Task: estimate the WC result for B1 indium(III) arsenide (+1.6% axial strain in the [110] direction).
Answer: average DOS within approximately ±0.2 eV of the Fermi level 0.564 states/eV per atom and mean Fermi velocity ⟨vF⟩ 8.390 10⁵ m/s

Q: What does DFT-HSE06 give for TiO2 (space group P42/nmc) (on the lattice of HfO2)?
A: The calculated band-gap energy is 3.23 eV.
In the lab, unstrained TiO2 (anatase, I41/amd) shows a band gap of 3.2 eV (bulk value).